DFT results

* ordered Ta0.5Nb0.5BiP (Pm): PBEsol lowest Γ-point phonon frequency excluding acoustic modes (imaginary reported as negative) 46.89 cm^-1
* MgPb2Sn2Te5 (R3m): PET-OMAD-S (machine-learned potential) lowest Γ-point phonon frequency excluding acoustic modes (imaginary reported as negative) 33.92 cm^-1
* MgHg2Zn3S6 (Cm): PET-OMAD-S (machine-learned potential) lowest Γ-point phonon frequency excluding acoustic modes (imaginary reported as negative) 20.73 cm^-1
* LaB2C (R-3m): r²SCAN lowest Γ-point phonon frequency excluding acoustic modes (imaginary reported as negative) 126.7 cm^-1
* ZrSiC2 (P-4m2): PET-MAD-S 1.6 (machine-learned potential) lowest Γ-point phonon frequency excluding acoustic modes (imaginary reported as negative) 263.3 cm^-1
* Sr4Zr4O11 (Amm2): MACE-MPA-0 (machine-learned potential) lowest Γ-point phonon frequency excluding acoustic modes (imaginary reported as negative) -50.59 cm^-1
* MgBeSi2P4 (I-4): PET-OMat-S (machine-learned potential) lowest Γ-point phonon frequency excluding acoustic modes (imaginary reported as negative) 140.8 cm^-1
* In5AlAs3Sb3 (Amm2): MACE-MPA-0 (machine-learned potential) lowest Γ-point phonon frequency excluding acoustic modes (imaginary reported as negative) 16.63 cm^-1
* Pt3Ni4Sn (C2/m): PBEsol lowest Γ-point phonon frequency excluding acoustic modes (imaginary reported as negative) 77.56 cm^-1
* Cs2LiNF6 (Fm-3m), at 6 GPa: r²SCAN lowest Γ-point phonon frequency excluding acoustic modes (imaginary reported as negative) -349.9 cm^-1
* Li2ZnBr2I2 (P1): HSE06 lowest Γ-point phonon frequency excluding acoustic modes (imaginary reported as negative) 47.39 cm^-1
* Y2SnN (P63/mmc): PBEsol lowest Γ-point phonon frequency excluding acoustic modes (imaginary reported as negative) 58.25 cm^-1